Computed values

Compound & Space group & Theory & Result \\
\hline
SrV(PO4)2 & C2/m & r2SCAN+U & hole eff. mass (b direction) 3.3 mₑ; effective mass of holes at an angle of 9° to [10−1] 41 mₑ \\
LaAsSe & I4/mmm & r2SCAN+rVV10 & absorptive part of the interband relative permittivity at 3 eV 3.6; absorptive part of the interband relative permittivity at 5 eV 9.1 \\